Formula	System	Method	Remark	Isotropic hyperfine parameter a for In-115 [MHz]	¹¹⁵In hyperfine interaction along the principal axis of weakest coupling [MHz]	Principal ¹¹⁵In hyperfine coupling constant of intermediate magnitude [MHz]	¹¹⁵In hyperfine coupling tensor principal component (largest in magnitude) [MHz]
amorphous InGaZnO4 (cooled at 270 K/ps)	In atom (neighbours O at 2.13, 2.14, 2.14, 2.15, 2.39 and 2.57 Å; nearest metal Ga at 3.00 Å; 4.71 Å from the defect) at an O vacancy (charge +1; the missing O was bonded to 1 Ga and 2 Zn; nearest metals Ga at 1.6 Å, Zn at 2.0 Å, Zn at 2.4 Å, Ga at 2.7 Å and Ga at 2.7 Å)	r2SCAN	not checked against measurements; a learned potential made the glass; this method's Ga and In couplings were 30 to 70% too small in two measured radicals; the isotropic part lacks core polarization; this form is never the stable one in HSE06	54.2	53.1	53.2	56.3